First-principles data

DFT-PBEsol run on Ti2IrSi2 in P4/mbm, Co atom occupying an Ir lattice site, 1 out of 8 finished: ΔE_sub = 0.67 eV
rev-vdW-DF2 run on Pb3Zn2S5 in C2/m finished: calculated bandgap = 0.58 eV
MS2 run on In2SnSe3 in P2_1/m (remark: doubtful: it includes the strain energy of another functional's geometry) finished: heat of formation = -0.37 eV/atom
HISS run on geikielite (MgTiO3) in R-3, (10-11) surface, 12.5 Å film finished: ionization potential = 7.95 eV